Computed values

Q: What does BLYP give for SrRuCoAs2 (space group No. 119)?
A: The computed band gap is 0.0 eV.

Q: What does TPSS give for TiRhNi2 (space group I4/mmm) (at 4.5 GPa)?
A: The density of states within about 0.2 eV of the Fermi level is 0.963 states/eV per atom, the mean Fermi velocity is 1.994 10⁵ m/s, the spin polarisation near the Fermi level is -38.49 % and the largest spin moment on one atom is 0.357 μB.